Computed values

## La3Sc2S7 (space group Cm)
r2SCAN meta-GGA results
mean Bader basin volume V_Bader of La: 21.0 Å^3
mean Bader basin volume V_Bader of Sc: 10.5 Å^3
mean Bader basin volume V_Bader of S: 28.2 Å^3

## C12H20N10O6Zn (space group P-1)
r2SCAN+rVV10 results
∂Eg/∂p: -73.7 meV/GPa
computed volume deformation potential of the band gap aV: 1.13 eV
modulus of hydrostatic compression: 15.3 GPa

## Sc2MnSi3 (space group P6_3/mmc)
r2SCAN meta-GGA results
CIELAB lightness L*: 76
CIE 1976 a* coordinate: -4
CIELAB b*: 2
colour coordinate C* (CIELAB): 4

## Sr2Cu3ZnSn4 (space group P-4m2)
r2SCAN meta-GGA results
hyperbolic spectral bandwidth Δ(ħω): 0.00 eV
mean interband ε″ (800–2500 nm): 22

## Sr2CrSbO6 (space group P2_1/c)
r2SCAN+U results
mean Bader basin volume V_Bader of Sr: 15.5 Å^3
mean Bader basin volume V_Bader of Cr: 7.6 Å^3
mean Bader basin volume V_Bader of Sb: 8.4 Å^3
mean Bader basin volume V_Bader of O: 12.6 Å^3

## Cr2MnIr9 (space group P-1)
r2SCAN meta-GGA results
ωp: 2.99 eV
√⟨v_F²⟩: 2.50 ×10⁵ m/s
figure of merit ρ0λ: 15.3 ×10⁻¹⁶ Ω m²
lowest Drude plasma frequency: 2.72 eV
largest principal plasma frequency: 3.26 eV
ρλ product along the best axis: 12.7 ×10⁻¹⁶ Ω m²

## V3Cr3B8 (space group Pmm2)
r2SCAN meta-GGA results
ωp: 2.64 eV
√⟨v_F²⟩: 2.46 ×10⁵ m/s
figure of merit ρ0λ: 19.0 ×10⁻¹⁶ Ω m²
lowest Drude plasma frequency: 2.30 eV
largest principal plasma frequency: 3.00 eV
ρλ product along the best axis: 14.6 ×10⁻¹⁶ Ω m²

## NaCaPuF6 (space group P3)
r2SCAN meta-GGA results
nearest-neighbour Na–F distance: 2.31 Å
nearest-neighbour Ca–F distance: 2.36 Å
nearest-neighbour Pu–F distance: 2.37 Å

## C26H18N4 (space group P-1)
r2SCAN+rVV10 results
computed band gap Eg: 0.6 eV

## La8Ir4In (space group C2/m)
r2SCAN meta-GGA results
ωp: 2.18 eV
√⟨v_F²⟩: 2.62 ×10⁵ m/s
figure of merit ρ0λ: 29.1 ×10⁻¹⁶ Ω m²
lowest Drude plasma frequency: 1.79 eV
largest principal plasma frequency: 2.64 eV
ρλ product along the best axis: 20.9 ×10⁻¹⁶ Ω m²

## YRhCu2 (space group I4/mmm)
r2SCAN meta-GGA results
mean interband ε″ (800–2500 nm): 19

## C11H15BO3 (space group P-1)
r2SCAN+rVV10 results
number of electrons in occupied 2p states per C atom: 2.9
band center ε_2p − E_VBM of occupied C states: -4.04 eV
number of electrons in occupied 1s states per H atom: 0.7
band center ε_1s − E_VBM of occupied H states: -5.15 eV
number of electrons in occupied 2p states per B atom: 1.3
band center ε_2p − E_VBM of occupied B states: -4.39 eV

## Ti6IrBi (space group Pm-3)
r2SCAN meta-GGA results
formation energy from the elements: -0.4 eV atom⁻¹

## AgN3O4 (space group Pbca)
r2SCAN meta-GGA results
main component Vzz of the EFG tensor at Ag: -8.31 ×10²¹ V/m²
electric field gradient asymmetry η at the silver nucleus: 0.97

## LaMgFeAl2 (space group P4/mmm)
r2SCAN meta-GGA results
mean Bader charge on lanthanum atoms: 1.15 e
mean Bader charge on magnesium atoms: 1.34 e
mean Bader charge on iron atoms: -3.82 e
mean Bader charge on aluminum atoms: 0.66 e

## BaSrAg2P2 (space group P-3m1)
r2SCAN+rVV10 shifted to the HSE06 gap results
computed absorption onset relative to the band gap: 0.39 eV
direct absorption onset at α = 10 μm⁻¹: 2.11 eV
direct optical absorption coefficient α at λ = 589 nm: 9.6 per μm
ideal PCE at 0.5 μm absorber thickness (direct transitions only): 17.0 %

## Cr2FeNi9 (space group P4/mmm)
r2SCAN meta-GGA results
unscreened Drude plasma frequency ħω_p: 3.65 eV
minimum unscreened plasma energy over polarizations: 3.08 eV
lowest bulk plasmon energy: 11.97 eV
localized surface plasmon resonance quality factor −ε1/ε2 at 633 nm: 0.21
solar absorptance of an opaque sample: 33 %
luminous transmittance of a 10 nm thick film: 14 %

## C8H14CuN4O8 (space group P2_1/c)
r2SCAN+rVV10 results
formation energy from the elements: -0.6 eV atom⁻¹

## GdCoTeO6 (space group P-31c)
r2SCAN+U results
formation energy from the elements: -2.0 eV atom⁻¹

## Y2PtAgGa4 (space group Amm2)
r2SCAN meta-GGA results
remark: metallic, and in good metals electrons carry most of the heat
Pugh ratio (K/G): 1.71
P-wave velocity VP: 4.69 km/s
transverse sound velocity: 2.69 km/s
average acoustic velocity: 2.99 km/s
Debye temperature (ΘD): 335 K
κ_min: 0.80 W/(m K)

## C2H8NO3P (space group P2_12_12_1)
r2SCAN+rVV10 results
mean Bader charge on carbon atoms: -0.16 e
mean Bader charge on hydrogen atoms: 0.30 e
mean Bader charge on phosphorus atoms: 3.66 e
mean Bader charge on oxygen atoms: -1.52 e
mean Bader charge on nitrogen atoms: -1.17 e

## Ti5Bi (space group P-62m)
r2SCAN meta-GGA results
mean Bader basin volume V_Bader of Ti: 16.3 Å^3
mean Bader basin volume V_Bader of Bi: 28.6 Å^3

## Zr4CuAg (space group P4/mmm)
r2SCAN meta-GGA results
ρλ product along the least favorable axis: 29.8 ×10⁻¹⁶ Ω m²

## MnRuPt6 (space group C2/m)
r2SCAN meta-GGA results
mean Bader charge on manganese atoms: 1.11 e
mean Bader charge on ruthenium atoms: 0.57 e
mean Bader charge on platinum atoms: -0.28 e